Simulation summary

compound, symmetry, measured, theory, remark, static dielectric constant
manganese(II) niobate, "Pbcn, No. 60", "static permittivity = 20.9 (ceramic, at 6.8 GHz)", PBE+D3, D3 may have made this false, 27.9